When oxygen at the Σ5 (210)[001] symmetric tilt grain boundary in fcc iridium (1 solute atom per 0.83 nm²) is calculated with DFT-r2SCAN (remark: only its sign was checked against measurements; a lower, rearranged form isn't counted; the fracture surfaces are metastable), the effect of solute on work of separation, per solute atom, Rice-Wang (positive = cohesion-enhancing, negative = embrittling), without solute rearrangement to other surface sites is -2.67 eV and the segregation-induced change in ideal work of fracture per unit area, solute staying at its as-cleaved site is -0.52 J/m^2.
When the O atom (of those within 4 Å) whose 1s level changes most at interstitial H (charge -1) in amorphous oxide with a metal composition of In:Ga:Zn = 3:1:1 is calculated with HSE06 ΔSCF on r2SCAN geometries (remark: not checked against measurements; a learned potential made the glass; most sites include a lasting rearrangement of the glass; most sites probably have a lower form), the 1σ spread of the O 1s core-level binding-energy shift over 16 sites is 0.42 eV.
When an O_i center in β-trisilicon tetranitride (charge -1, spin 1/2, about Cs symmetry, nucleus: Si with 4 N at 1.72 to 1.74 Å, 2.82 Å from the atom with the most spin, mean of 2 alike) is calculated with DFT-HSE06 (remark: this charge is never the stable one), the local spin population from Voronoi analysis is -0.001 electrons and the spin-up minus spin-down p occupation in the atom's PAW sphere is -0.001 electrons.
When the gas-phase ion-pair formation e⁻ + GaH(NEtMe) → Ga(NEtMe)⁺ + H⁻ + e⁻ is calculated with ωB97M-V//ωB97X-D3(BJ) (remark: not checked against measurements), the thermodynamic energy threshold E_thr at 0 K is 7.78 eV.
We ran PBEsol + Kubo-Greenwood on Cl randomly substituted for N in ditungsten nitride (space group I41/amd, #141) (c = 3.1/100 per lattice site, or 9% relative to N sites only, static ions, directional average) (remark: not checked against measurements; a cell changed shape, which a film might not allow) and found that its ρ_res is 88.5 micro-ohm cm and its specific residual resistivity of the defects ρ0/c is 28 μΩ cm per % of sites.
When aqueous-phase scission of the gallium–arsenic bond in Ga(OH)2(H2O)-AsH2 (a molecular model for GaAs) by the HF2⁻ ion (explicit solvation by 3 further H2O, 1 mol dm⁻³ etchant, mechanism in which the metal first coordinates the new ligand) is calculated with ωB97M-V/SMD//B3LYP-D4 (remark: this method missed its lab check; the vibrations don't confirm a saddle; includes the metal's uptake of water; the metal may hold too few waters), the electronic energy ΔE of the third TS (rupture of the Ga–As bond) measured from the isolated reactants is -54.7 kJ mol⁻¹.
We ran PBE0-D3(BJ)//ωB97X-D3(BJ) on the fragmentation of gaseous Ta(SH)5 into Ta(SH)4 and SH⁻ upon electron capture (remark: not checked against measurements) and found that its thermodynamic energy threshold E_thr at 0 K is 0.33 eV.
When wurtzite AlN with La on 8.33% of the cation sites ((0001) film at -2% biaxial strain, one quasi-random Al44La4N48 cell, uniform polarization reversal through the layered hexagonal structure) is calculated with DFT-PBEsol (remark: not checked against measurements), the ferroelectric switching energy barrier is 525.4 meV per formula unit, the ΔE(reversed − initial), same dopant site occupancy is 0.6 meV per formula unit and the Ps = ΔP/2 along the c axis is 136.1 μC/cm2.
We ran LAK on r2SCAN geometries on an O atom (bonded to 1 In and 2 Ga at 1.89 to 2.22 Å) in amorphous In-Ga-Zn oxide (In:Ga:Zn = 1:4:1) (defect-free, quenched sample 2) (remark: such values missed their lab check; a learned potential made the glass) and found that its electric quadrupole coupling constant C_Q of the O-17 nucleus is 4.65 MHz.
We ran LAK + Boltzmann transport with a constant mean free path on Sn2GaNb5 (space group I4/mcm, #140) (relaxed using the r2SCAN functional) (remark: the same calculation in r2SCAN missed its lab check) and found that its ordinary Hall effect (OHE) coefficient in a weak a-axis magnetic field at 295 K (negative for electrons) is 1.68 ×10⁻¹⁰ m³/C, its low-field ordinary Hall coeff. (295 K, B ∥ c, n-type negative) is -6.54 ×10⁻¹⁰ m³/C and its orientationally averaged weak-field ordinary Hall coefficient at 295 K is -1.06 ×10⁻¹⁰ m³/C.
When a surface Ru atom (bonded to 9 Ru, and to Ru of the adsorbate; level with the adsorbate-free surface's top heavy atom) beside intact adsorbed RuO4 on adsorbate-free Ru(0001) (surface concentration Γ = 0.99 nm⁻²) is calculated with r2SCAN ΔSCF on r2SCAN+rVV10 geometries (remark: its lab check passed, but had no case like this; partly dissociated, with a bond stretched by over 18%; at best metastable, as a reacted form is lower), the Ru 3d5/2 core-level binding energy relative to EF (calibrated against one experimental peak) is 279.62 eV, the ruthenium 3d5/2 core-electron binding energy shift (ΔCEBE) from the same level in the substrate is -0.37 eV, the initial-state Ru 3d5/2 chemical shift referenced to the substrate signal is -0.38 eV and the core-hole screening contribution to the Ru 3d5/2 BE shift relative to the substrate signal is 0.01 eV.
We ran r2SCAN-D4//ωB97X-D3(BJ) on gaseous HfCpH2 (name: (cyclopentadienyl)dihydridohafnium) (remark: not checked against measurements) and found that its first vertical ionization energy is 6.80 eV, its adiabatic ionization potential is 6.40 eV and its VEA is 0.24 eV.
We ran DD-RSH-CAM on Ni on Y's site in YAl3N4 (space group Cm) (an ordered alloy) (remark: this method missed its lab check on levels) and found that its ZPL of the conduction-band-to-defect transition (initial charge state 0) is 2.41 eV, its dFC (electron capture, initial charge state 0) is 0.80 eV, its average phonon energy for electron capture in charge state 0 is 85 meV, its lower bound on the Huang–Rhys factor S for electron capture in charge state 0 is 9.4, its classical nonradiative multiphonon (NMP) barrier for electron capture in charge state 0 is 0.81 eV and its emission maximum assuming radiative electron capture by a center of charge 0 is 1.61 eV.
We ran optB88-vdW//rev-vdW-DF2 on the reaction SiH4* → SiH3* + H* on Ni/Si-terminated NiSi(111) precovered with 1.9 (Cp) per nm² (in-plane cell area 1.54 nm²) (remark: the same calculation in rev-vdW-DF2 missed its lab check on clean surfaces' barriers; the surface itself rearranges) and found that its forward barrier Ea,fwd, referenced to the adsorbed reactant is 0.17 eV, its reverse barrier referenced to the products adsorbed separately is 1.42 eV and its apparent activation energy relative to the gas-phase reactant is -0.22 eV.
When polar orthorhombic (Pca21) HfO2 with Al on 12.5% of the cation sites and compensating vacancies on 3.12% of the O sites, with the dopants filling adjacent cation planes in turn, normal to the polar phase's a axis (stress-free, Hf28Al4O62 cell, single domain, axis 1 the long one and 3 along the polarization as counted from fluorite) is calculated with DFT-PBEsol (remark: not checked against measurements; uncertain, as one strain is very soft), the piezo coefficient d33 is -4.9 pm/V, the piezo coefficient d31 is -6.7 pm/V, the piezo coefficient d32 is -1.2 pm/V, the piezo coefficient d15 is -6.5 pm/V and the piezo coefficient d24 is 8.3 pm/V.
We ran a collision-limit estimate on CCSD(T)//PBE0-D3(BJ) on the gas-phase reaction AlMe2(acac) → AlMe2 + acac (acac: acetylacetonato) (remark: not checked against measurements) and found that its log10 k∞ (s⁻¹), upper bound, 200 °C is -42.5, its log10 k∞ (s⁻¹), upper bound, 300 °C is -31.5 and its log10 k∞ (s⁻¹), upper bound, 400 °C is -23.7.